| Compound | Symmetry | Case | Functional | Remark | Substitution energy [eV] |
|---|---|---|---|---|---|
| La$_{5}$Cu$_{2}$Bi | I4/mcm | Ca substitutional on La (12-fold site), on 1 of 20 sublattice sites | DFT (PBEsol) | doubtful: the cells may differ in a second way, such as a distortion that only some of them made, so their differences needn't come from the stated change | -0.05 |
| Sr2PbO4-type dicadmium stannate | - | Se substitutional on O (5-fold site), on 1 of 16 sublattice sites | DFT-LDA | doubtful: it includes the strain energy of another functional's geometry | 3.63 |
| TaIr$_{3}$ | R$\bar{3}$m | Nb substitutional on Ta (site 1 of 2), on 1 of 12 sublattice sites | DFT (r2SCAN) | - | 0.25 |
| Ca$_{5}$Mg | P$\bar{6}$m2 | Ag substitutional on Mg, on 1 of 4 sublattice sites | hybrid DFT (HSE06) | - | -0.85 |
| Sr$_{2}$PAt | R$\bar{3}$m | S substitutional on P, on 1 of 7 sublattice sites | DFT (PBEsol) | doubtful | -1.32 |
| trithallium phosphate | P6$_{3}$ | Sb substitutional on P, on 1 of 4 sublattice sites | DFT (r2SCAN) | - | 5.10 |
| Sc$_{2}$GaAl$_{2}$N$_{5}$ | R$\bar{3}$m | In substitutional on Ga, on 1 of 4 sublattice sites | DFT (PBEsol) | - | 1.46 |
| Nb2MoZn | P4/mmm | Ti substituting for Nb, 1 in 16 | PET-MAD-S 1.6 (machine-learned potential) | - | -0.41 |
| Pt$_{5}$SnP | P4/mmm | Pd substitutional on Pt (11-fold site), on 1 of 20 sublattice sites | DFT (PBEsol) | - | -0.29 |
| MnNi2Zn | Fm-3m | Co substituting for Ni, 1 in 16 | DFT (r2SCAN) | - | 0.30 |
| Fe$_{5}$Pt$_{4}$Pd | P2/m | Al substitutional on Fe (next to 4 Fe, 2 Pd and 6 Pt), on 1 of 20 sublattice sites | hybrid DFT (HSE06) | doubtful: the cell isn't fully relaxed | -1.43 |
| ordered InP$_{0.4}$Sb$_{0.6}$ | Cm | Pb substitutional on In (site 3 of 5), on 1 of 15 sublattice sites | DFT-LDA | doubtful: it includes the strain energy of another functional's geometry | 1.01 |
| ordered WS$_{1.75}$Te$_{0.25}$ | Pm | Se substitutional on S (site 7 of 7), on 1 of 28 sublattice sites | rVV10 | - | 0.65 |
| chalcopyrite silver gallium ditelluride | - | Al substitutional on Ag, on 1 of 8 sublattice sites | DFT-LDA | doubtful: it includes the strain energy of another functional's geometry | 0.90 |
| 4H(a)-tantalum(IV) selenide | - | As substitutional on Se (site 3 of 4), on 1 of 24 sublattice sites | rVV10 | - | 1.45 |
| Al$_{4}$Zr$_{2}$C$_{5}$ | R$\bar{3}$m | Pb substitutional on Zr, on 1 of 6 sublattice sites | hybrid DFT (HSE06) | doubtful: it includes the strain energy of another functional's geometry | 7.45 |